r2SCAN+rVV10//rev-vdW-DF2 predicts that the reaction H2* → 2 H* on Al/Cu-terminated η2-CuAl(001) (axes b < c < a) (remark: the same calculation in rev-vdW-DF2 missed its lab check) has an activation energy from the adsorbed reactant of 0.64 eV and an ETS relative to the gas-phase reactant of 0.59 eV.
rev-vdW-DF2//r2SCAN+rVV10 predicts that the etch step *NH2 + *NH → *N + NH3(g) (NH3 forming from NH2 and a neighbouring NH; once the site has reacted with 3 HBr) on bare GaN(10-10) (0.99 nm² cell) (remark: not checked against measurements; a better way to the gas may need less; a higher saddle may lie on the way; includes a rearrangement after desorption; the initial surface may have a lower form) has an overall energy barrier (largest increase from any state to a subsequent one, including desorption) of 3.57 eV.